Computed values

When tetragonal UAsP(101) (P4/nmm, no. 129) (terminated by P over As) is calculated with DFT (r2SCAN), the surface energy σ is 1.14 J/m².